First-principles data

When a Ga–Mn defect pair (Ga$_\text{Si}$–Mn$_\text{i}$) in elemental silicon (net spin 5 μB at charge +1 and 4 μB at charge 0) is calculated with DD-r2SCAN (remark: such values missed their lab check), the vertical transition energy for radiative electron capture, initial charge state +1 is 0.30 eV, the vertical optical ionization energy, electron to the conduction band, initial charge state 0 is 0.45 eV, the E$_{em}$ for hole capture at q = 0 (vertical, if radiative) is 0.70 eV and the vertical photoionization energy for hole emission from charge state +1 is 0.85 eV.
We ran r2SCAN on Al on Hf's site next to F on O's site in HfZrO4 [Pc] (polar orthorhombic phase, Hf and Zr in alternate (001) planes, charge -2, on the O site with 2 Hf at 2.04 to 2.13 Å and 1 Zr at 2.17 Å) (remark: such values missed their lab check, which had only other elements) and found that its initial-state Zr 3d BE shift vs. pristine bulk (one atom, 3.3 Å from defect center) is -1.21 eV and its initial-state Zr 3d BE shift vs. pristine bulk (one atom, 3.7 Å from defect center) is -0.50 eV.
When the reaction S-H* + ZnEt2 → S-ZnEt* + C2H6 (first ligand exchange) on sphalerite-type ZnS(110) carrying one H$_{2}$S per surface Zn atom, one in three dissociated to SH and H (1.22 nm² cell) is calculated with transition-state theory on r2SCAN+rVV10 (remark: this method missed its lab check on barriers; the reference surface relaxed to a lower form), the common logarithm of the rate constant in s⁻¹ for the adsorbed reactant to cross the barrier at 100 °C is 9.5, the common logarithm of the rate constant in s⁻¹ for the adsorbed reactant to cross the barrier at 200 °C is 10.1, the common logarithm of the rate constant in s⁻¹ for the adsorbed reactant to cross the barrier at 300 °C is 10.5 and the common logarithm of the rate constant in s⁻¹ for the adsorbed reactant to cross the barrier at 400 °C is 10.7.
We ran PBEsol on r2SCAN geometries on an extra Rh atom in organosilicate glass (SiCOH) with one methyl group to three Si (charge +2, Fermi level at mid-gap, mean over cells' lowest sites) (remark: not checked against measurements; the glass is a bond-switching model) and found that its insertion energy relative to bulk Rh is 6.86 eV and its dissolution energy with respect to a free Rh atom is 0.19 eV.
When the etch step (*NH)2(*O)Si(OH) + HF(g) + H2O(g) → (*NH)2(*O)SiF + H2O(g) + H2O(g) (HF replacing OH, with H2O as the proton's relay) on amorphous Si$_{2}$N$_{2}$O surface with 1.7 NH$_{2}$/nm², 3.4 OH/nm² and 3.4 NH/nm² (at the Si that starts bonded to O at 1.62, O at 1.66, N at 1.70 and N at 1.73 Å, whose 1.62 Å bond breaks, 1.18 nm² cell) is calculated with rev-vdW-DF2//r2SCAN+rVV10 (remark: not checked against measurements; its edge-sharing tetrahedra may be unusually reactive; one patch of a glass that a learned potential made; one site of one small amorphous model; the surface is metastable, as it has a lower form), the reaction energy ΔE$_{r}$ (free reactants → free products) is -0.25 eV, the ΔE$_{rxn}$ from isolated reactants to adsorbed products (before desorption) is -0.97 eV and the total desorption energy of the two gaseous products is 0.73 eV.
When a C–Ti defect pair (C$_\text{Si}$–Ti$_\text{Si}$) in β-trisilicon tetranitride (net spin 1 μB at charge +1 and 0 μB at charge 0, in a metastable form at charge +1) is calculated with HISS (remark: such values missed their lab check), the reorganization energy in charge state +1, from the optimized geometry of charge state 0 is 0.84 eV, the Huang–Rhys factor in charge state +1, starting from the geometry of charge state 0 is 13, the effective phonon frequency ħΩ for charge state +1 in the +1/0 configuration coordinate diagram is 58 meV, the reorganization energy in charge state 0, from the optimized geometry of charge state +1 is 0.97 eV, the Huang–Rhys factor in charge state 0, starting from the geometry of charge state +1 is 13 and the effective phonon frequency ħΩ for charge state 0 in the +1/0 configuration coordinate diagram is 66 meV.
We ran r2SCAN on an In atom (bonded to 5 O at 2.07 to 2.18 Å) in amorphous In-Ga-Zn-O (In:Ga:Zn = 3:1:1) (defect-free, quenched sample 5) (remark: such values missed their lab check, which had only other elements; a learned potential made the glass) and found that its ¹¹⁵In C_Q is 247 MHz and its electric field gradient asymmetry parameter is 0.56.
We ran rev-vdW-DF2 on the transition state for diffusion of P into the Si/Ti-terminated C54-TiSi2(131) surface (axes a < b < c, 1.4 P atoms/nm², between its most stable site up to 2.15 Å deep and that 2.15 to 4.3 Å deep) (remark: the saddle leads to a state with a displaced host atom) and found that its max. host atom displacement is 0.80 angstrom and its energy cost of distorting the host lattice is 3.33 eV.
We ran r2SCAN on an O atom (bonded to 3 In and 1 Zn; 3.88 Å from the defect) at interstitial H (charge -1; as a hydroxyl; nearest metals In at 2.6 Å, In at 2.7 Å, In at 2.7 Å, In at 3.0 Å and In at 3.1 Å) in amorphous In-Ga-Zn oxide (In:Ga:Zn = 4:1:1) (remark: not checked against measurements; a learned potential made the glass; it may ionize in a larger cell; metals trap two of the electrons, and in HSE06 such forms are almost never as stable as charge +1; without the cell's charged background, about 0.2 eV higher per unit of positive charge; with the core hole its sign may differ) and found that its O 1s BE shift (initial state only) vs. mean O BE of the defect-free film is 0.12 eV and its change in the atom's initial-state O 1s binding energy on introducing the defect is -0.31 eV.
We ran RPBE on V_W on the Si-terminated C11b WSi$_{2}$(112) surface (top atoms shifted to the lowest form found in the cut's own cell) (remark: not checked against measurements; its lowest form is Si vacancy plus W vacancy plus Si adatom; may depend on the cell's size; this form of the face wouldn't be stable in equilibrium; may not be converged with the cell's size) and found that its ΔE$_{f}$^eff vs. stoichiometric bulk at 300 °C is 1.04 eV.
We ran r2SCAN+rVV10 on a wurtzite ZnO (0001) slab model (space group P63mc, 7 cation layers, no substrate) (2×2 cell, with 2 × (OH⁻ added on the positive face and H⁺ added on the negative face), doped with 2 N for O and 1 O vacancy per 36 Å² cell, dopants in the outermost cation layer at the polarization's positive face) (remark: this method missed its lab check; unsure, as the film's gap is nearly or fully closed in r2SCAN+rVV10 with the dopants in the middle) and found that its seg. energy w.r.t. film centre (negative = favourable) is -1.994 eV per N.
We ran PW6B95-D3(BJ)//ωB97X-D3(BJ) on gaseous Pt(OOH)F5 (remark: the singlet is spin-contaminated, so the true gap may be twice this; a species has a lower, rearranged form; strong spin-orbit coupling is left out) and found that its energy of the singlet state with respect to the triplet state is 1.8 kJ/mol.